Within DFT-PBE, Si5C3 (P3m1, trigonal) (remark: doubtful) is found to have a mixing energy relative to C and Si in the P63/mmc structure of 100.5 meV per atom.